{"compound": "cubic ZnS (F-43m) with a 6.25% I fraction on the S sublattice (1.6×10²¹ cm⁻³)", "system": "periodic dopants in charge state q = 0, undoped lattice parameters from r2SCAN, w/o SOC", "method": "r2SCAN", "remark": "not checked against measurements", "ε_F − ε_c for rigid undoped-host bands at matched electron concentration [eV]": 1.178, "electronic density of states at E_F from the undoped band structure, rigidly filled with the same number of conduction electrons [per eV per cm³]": 8.2e+21}
{"compound": "ZnO (P63mc) with Ti on 1.39% of the Zn sites (5.9×10²⁰ cm⁻³)", "system": "periodic array of neutral dopants, at the undoped r2SCAN lattice, no spin-orbit coupling", "method": "LAK on r2SCAN geometries", "remark": "not checked against measurements", "ε_F − ε_c for rigid undoped-host bands at matched electron concentration [eV]": 1.181, "electronic density of states at E_F from the undoped band structure, rigidly filled with the same number of conduction electrons [per eV per cm³]": 2e+21}
{"compound": "Se-doped 3C-SiC (F-43m) with 3.12% of the C sites substituted (1.5×10²¹ cm⁻³)", "system": "periodic dopants in charge state q = 0, undoped lattice parameters from r2SCAN, w/o SOC", "method": "TASK on r2SCAN geometries", "remark": "not checked against measurements", "ε_F − ε_c for rigid undoped-host bands at matched electron concentration [eV]": 1.031, "electronic density of states at E_F from the undoped band structure, rigidly filled with the same number of conduction electrons [per eV per cm³]": 5.2e+21}
{"compound": "InGaZnO4:B (R3m, 25% substitution on the Zn site, [B] = 3.1×10²¹ cm⁻³)", "system": "gallium and zinc occupying different crystal layers, neutral dopant superlattice, r2SCAN cell parameters of the undoped host, site symmetry m (C_s), SOC excluded", "method": "LAK on r2SCAN geometries", "remark": "not checked against measurements; the host is distorted throughout the cell; another form is close in energy, and other methods may prefer it", "Fermi level position with respect to the conduction band edge (E_F − E_c) [eV]": 1.868}